formula  space group  case  theory  remark  surface energy γ [J/m2]
NiGeSb  P2₁/c  (100) facet, non-spin-polarized  DFT (r2SCAN)  -  0.81
Zr₆Bi₇PrO₂₄  P1  (001) facet  DFT (r2SCAN)  -  0.78
K2HfO3  P63/mcm  (11-20) surface  DFT (r2SCAN)  -  0.55
NiMg₆  P1̄  (1̄13) facet, non-spin-polarized  DFT (r2SCAN)  -  0.85
Ca2AgSn2  C2/m  (31-3) surface  DFT (r2SCAN)  -  0.76
Ga₄Ba₅Se₁₀  Fmm2  (110) facet  DFT (r2SCAN)  -  0.37
InV3O9  C2/c  (100) surface  DFT (r2SCAN)  -  0.77
ZrVO4  P2/c  (11-1) surface  DFT (r2SCAN)  -  1.01
In2SiTe6  C2/c  (10-1) surface, another cut  DFT (r2SCAN)  perhaps lowered by a distortion  0.12
CuZr₄Si  P4/mcc  (211) facet  DFT (r2SCAN)  -  1.82
Nb₂NiO₆  P4₂/mnm  (111) facet  r2SCAN+U+rVV10  -  1.41
Fe₃MnTa₂  P6₃/mmc  (202̄1) facet  DFT (r2SCAN)  -  2.80